Simulation summary

| Formula | Symmetry | System | Functional | Remark | Electron effective mass [m_e] |
|---|---|---|---|---|---|
| ScSb3Se3Te3 | Cm, No. 8 | at 1 GPa | DFT (PBE) | doubtful | 0.33 |